CsRb₂Ge₂Br₇ [C2/m] by r2SCAN+rVV10 -> effective mass of electrons 0.27 m0
Tl₃TbEr₂Te₆ [C2/m] by r2SCAN+rVV10 -> effective mass of electrons 0.55 m0
ordered Cs₀.₅Rb₀.₂₅K₀.₂₅I [P2/m] by r2SCAN+rVV10 -> effective mass of electrons 0.35 m0
Ba2LaTaO6 [R-3] by r2SCAN -> effective mass of electrons 0.95 m0